First-principles data

| crystal | symmetry | case | method | result |
|---|---|---|---|---|
| SnSi2Ge3 | P3m1 | -0.8% biaxial strain in the (11-20) plane | GFN1-xTB (tight binding) | elastic strain energy 1.222 meV/atom; mean in-plane stress σ∥ (positive = tensile) -0.963 GPa |
| Ba2ScNbO6 | P4/mmm | +3% uniaxial strain along [110], other dimensions held | r2SCAN meta-GGA | elastic strain energy 10.77 meV/atom; applied uniaxial stress (σ > 0 for tension) 8.353 GPa |
| CsK3Cl4 | Pm-3m | (001) plane strained biaxially by +1.6%, remaining dimensions unchanged | DFT (PBE) | elastic strain energy 1.702 meV/atom; mean in-plane stress σ∥ (positive = tensile) 0.548 GPa |
| SnGeSi2O8 | Immm | [001]–[100] shear strain: +3% | rigid-ion Morse (force field) | elastic strain energy -4.757 meV/atom; shear stress -0.934 GPa |